Simulation summary

Pr₂MnCoC₂ in P4₂/mcm, #132
functional: DFT-r2SCAN
remark: not an altermagnet
maximum spin polarization of the current over all directions: 0.00 %
maximum altermagnetic spin splitting: 0.00 eV
average altermagnetic spin splitting: 0.000 eV

FeGeO3(OH) in Cc
functional: DFT-r2SCAN
remark: not an altermagnet
maximum spin polarization of the current over all directions: 0.00 %
maximum altermagnetic spin splitting: 0.00 eV
average altermagnetic spin splitting: 0.000 eV

CoIr₂ in P6₃mc, #186
functional: DFT-r2SCAN
maximum spin polarization of the current over all directions: 0.00 %
maximum altermagnetic spin splitting: 0.37 eV
average altermagnetic spin splitting: 0.041 eV
stabilization energy of the best altermagnetic state over the best non-altermagnetic state: 12.9 meV per magnetic atom

KCuMnS₂ in I4̄m2, #119
functional: DFT-r2SCAN
maximum spin polarization of the current over all directions: 0.00 %
maximum altermagnetic spin splitting: 0.00 eV
average altermagnetic spin splitting: 0.000 eV